Compound & Symmetry & Case & Theory & Remark & Result \\
\hline
TiZrCN & P4/mmm, #123 & - & DFT-r2SCAN & - & density of states within about 0.2 eV of the Fermi energy 0.290 states/eV per atom; ⟨v$_{F}$⟩ 6.888 10⁵ m/s \\
SbTe & Fm-3m & - & DFT-HSE06 & - & calculated band-gap energy 0.00 eV \\
In2AlGaSe6 & R3m & -1.5% uniaxial strain along [11-20] & rev-vdW-DF2 & - & volume per atom 25.7 A^3/atom \\
WMoN2 & P-6m2 & - & DFT-r2SCAN & - & bulk modulus K 376 GPa \\
CuHg$_{2}$InS$_{4}$ & Cm, #8 & - & DFT-HSE06 & - & calculated band-gap energy 0.68 eV \\
cubic perovskite KUO$_{3}$ & - & - & LDA+U & - & volume per atom 15.9 A^3/atom \\
tellurium tetraiodide (TeI$_{4}$) & I4$_{1}$/amd, #141 & +2.4% biaxial strain parallel to (001), zero out-of-plane strain & HSE06+D3 & doubtful: the step to a band edge, which was taken from another method's bands, may not hold here & calculated lowest direct bandgap 2.647 eV \\
AlSiSb & P3m1, #156 & biaxial ε$_{∥}$ = +1.5%, (11$\bar{2}$0) plane & DFT-PBEsol & - & volume per atom 26.7 A^3/atom \\
Fe$_{4}$Pt$_{3}$Ni & Pmmm, #47 & - & DFT (LDA) & - & volume per atom 12.4 A^3/atom \\
Ba2CdF6 & I4/mmm & on the lattice of Ba2MgF6 & DFT-PBEsol & - & bulk modulus K 98 GPa \\
ZrPt$_{3}$Ge$_{4}$ & Pm, #6 & constrained to the ZrNi$_{3}$Ge$_{4}$ lattice & optPBE-vdW & - & density of states within about 0.2 eV of the Fermi energy 0.391 states/eV per atom \\
Ba$_{2}$Mg$_{2}$SiGe & Pmc2$_{1}$, #26 & - & DFT-PBEsol & - & formation energy from the elements -0.47 eV per atom \\
Ni7PdAl4 & Pm & - & r2SCAN+rVV10 & - & volume per atom 11.6 A^3/atom \\
alpha-quartz germanium dioxide & P3$_{1}$21, #152 & -1% [0001] uniaxial strain & DFT-PBEsol & - & total energy per atom referenced to zero strain 0.406 meV atom⁻¹; applied uniaxial stress (σ > 0 for tension) -0.909 GPa \\
La2PdAuO6 & R-3 & - & SevenNet-l3i5 (machine-learned potential) & - & volume per atom 14.0 A^3/atom \\
LaPbO$_{2}$Br & I4mm, #107 & - & DFT-PBEsol & - & volume per atom 21.3 A^3/atom \\